DFT results

DFT (PBEsol) run on BaZnGe₂Se₆ (#1) finished: formation energy per atom = -0.71 eV atom⁻¹
DFT (r2SCAN) run on ScVSi (#189) finished: formation energy per atom = -0.58 eV atom⁻¹
DFT (PBE) run on Na2TlBi (Fm-3m) finished: formation energy per atom = -0.30 eV atom⁻¹
DFT (r2SCAN) run on KHgF₃ (#123) finished: formation energy per atom = -2.17 eV atom⁻¹
r²SCAN+U run on Ni₃O₃(OH) (#12) finished: formation energy per atom = -1.05 eV atom⁻¹
hybrid DFT (HSE06) run on Ag₃F₂ (#139) finished: formation energy per atom = -0.85 eV atom⁻¹
DFT (r2SCAN) run on HgC₂O₂N₂ (#64) finished: formation energy per atom = 0.39 eV atom⁻¹; vs expt.: formation enthalpy 268 kJ/mol (298 K)
DFT (PBE) run on K2NaYF6 (Fm-3m) finished: formation energy per atom = -3.30 eV atom⁻¹
DFT (r2SCAN) run on Sr₂Ca₃Al₃ (#108) finished: formation energy per atom = -0.18 eV atom⁻¹
r²SCAN+rVV10 run on tetragonal perovskite rubidium cadmium trifluoride finished: formation energy per atom = -2.75 eV atom⁻¹
HSE06+D3 run on bismuth trichloride (#148) finished: formation energy per atom = -1.08 eV atom⁻¹; vs expt.: BiCl3 (phase not stated): formation enthalpy -90.5 kcal/mol (298 K)
r²SCAN+rVV10 run on defect chalcopyrite zinc gallium sulfide (#82) finished: formation energy per atom = -0.89 eV atom⁻¹
r²SCAN+rVV10 run on stannous bromide (#164) finished: formation energy per atom = -0.78 eV atom⁻¹; vs expt.: SnBr2 (Pnma): formation enthalpy -63.6 kcal/mol (single crystal, 298 K)
r²SCAN+rVV10 run on BaMg₅Sb₄ (#82), without spin polarization finished: formation energy per atom = -0.66 eV atom⁻¹
r²SCAN+D4 run on sulfur(II) bromide (#148) finished: formation energy per atom = 0.04 eV atom⁻¹
r²SCAN+U run on Na₂MgMnO₄ (#10) finished: formation energy per atom = -2.21 eV atom⁻¹
DFT (PBE) run on Cs₂BaEuI₆ (#146) finished: formation energy per atom = -1.67 eV atom⁻¹
DFT (PBE) run on Ni₂Hf₃Ta₂O₁₃ (#12) finished: formation energy per atom = -2.58 eV atom⁻¹
r²SCAN+rVV10 run on CsRuCu₃As₂ (#62) finished: formation energy per atom = -0.20 eV atom⁻¹
DFT (r2SCAN) run on NaLa₂Ir (#225) finished: formation energy per atom = -0.22 eV atom⁻¹
DFT (PBE) run on Th3Ni3Sb4 (I-43d) finished: formation energy per atom = -0.92 eV atom⁻¹
r²SCAN+U run on BeCr2O7 (I41) finished: formation energy per atom = -1.77 eV atom⁻¹
r²SCAN+U run on LiCoCrO₃(PO₄) (#1) finished: formation energy per atom = -2.00 eV atom⁻¹
DFT (r2SCAN) run on EuNi₄Cu (#65) finished: formation energy per atom = -0.10 eV atom⁻¹
hybrid DFT (HSE06) run on LiBe(CO₃)F (#146) finished: formation energy per atom = -2.32 eV atom⁻¹
PBE0 run on Sr₂Sm₂Zr₃F₂₂ (#12) finished: formation energy per atom = -4.08 eV atom⁻¹
DFT (r2SCAN) run on La₃Ni₅Zn₄ (#8) finished: formation energy per atom = -0.30 eV atom⁻¹
DFT (r2SCAN) run on Cr2SeS2 (C2/m) finished: formation energy per atom = -0.92 eV atom⁻¹
hybrid DFT (HSE06) run on LaAc₃Fe₄O₁₂ (#137) finished: formation energy per atom = -2.72 eV atom⁻¹
r²SCAN+rVV10 run on InTaS₃I (#59) finished: formation energy per atom = -0.61 eV atom⁻¹
r²SCAN+D3 run on HgAuSCl (P21/m) finished: formation energy per atom = -0.39 eV atom⁻¹
hybrid DFT (HSE06) run on Bi(SO₄)F (#20) finished: formation energy per atom = -1.56 eV atom⁻¹